trigonal Si6C5Ge (P3m1)
functional: rev-vdW-DF2
electronic density of states near the Fermi level (within about 0.4 eV): 0.143 states/eV per atom

cubic TlCoMnNb (F-43m)
functional: DFT-PBE
remark: not the ground state
magnetization M: 0.87 μB per atom

hexagonal VWS4 (P-6m2), +3% shear, axes [0001] and [11-20]
functional: PBE+D3(BJ)
average distance from each atom to its closest neighbor: 2.374 Å
shortest V–neighbor distance in the first coordination shell: 2.344 Å
maximum first-shell bond length around vanadium: 2.350 Å

rhombohedral ZnCd5S6 (R3), -3% (0001) biaxial strain, out-of-plane dimension fixed
functional: DFT-PBEsol
hole conductivity effective mass (directional harmonic mean): 0.348 m₀
average of the two in-plane principal stresses (tension taken as positive): -4.780 GPa